We ran ωB97M-V/SMD//B3LYP-D4 on the GeH3-SiH3 cluster (model of SiGe) at the intermediate of its aqueous Ge-Si bond cleavage by water with help from NH3 (3 further explicit waters, etchant at 1 mol/L, direct path with no adduct; at this point: with the bond broken and a new group on the center) and found that its intrinsic atomic orbital (IAO) charge on the Ge center is 0.81 e, its IAO partial charge of the leaving silicon atom is -0.28 e and its Wiberg bond order of the new Ge–O bond is 0.72.
When the second reaction intermediate (IM2) in the aqueous-phase Ge–Si scission of the SiGe model cluster Ge(SiH3)(OH)F-SiH3 by HF (3 further explicit waters, etchant at 1 mol/L, associative path; at this point: with the bond broken and a new group on the center) is calculated with ωB97M-V/SMD//B3LYP-D4, the intrinsic atomic orbital (IAO) charge on the Ge center is 1.42 e and the IAO partial charge of the leaving silicon atom is -0.20 e.
When the intermediate in the aqueous cleavage of the Ge-Ge bond of Ge(GeH3)2(OH)-GeH3 (a cluster model of germanium) by water (helped by H3PO4) (3 further explicit waters, etchant at 1 mol/L, direct path with no adduct; at this point: with the bond broken and a new group on the center) is calculated with ωB97M-V/SMD//B3LYP-D4, the intrinsic atomic orbital (IAO) charge on the Ge center is 0.88 e and the IAO partial charge of the leaving germanium atom is -0.27 e.
When the eighth transition state in the aqueous oxidation of the Ge-Si bond of Ge(OH)3-SiH3 (a cluster model of SiGe) by peracetic acid with HF (3 further explicit waters, etchant at 1 mol/L, its parts already together, multistep oxidation; at this point: H transfer) is calculated with ωB97M-V/SMD//B3LYP-D4 (remark: the vibrations don't confirm a saddle), the intrinsic atomic orbital (IAO) charge on the Ge center is 0.88 e and the IAO partial charge of the leaving silicon atom is 1.01 e.
We ran ωB97M-V/SMD//B3LYP-D4 on the third transition state in the aqueous cleavage of the Ge-Ge bond of GeH2(OH)-GeH3 (a cluster model of germanium) by OH⁻ with N(CH3)4⁺ (3 further explicit waters, etchant at 1 mol/L, its parts already together, associative path; at this point: H transfer) and found that its intrinsic atomic orbital (IAO) charge on the Ge center is 1.13 e and its IAO partial charge of the leaving germanium atom is -0.07 e.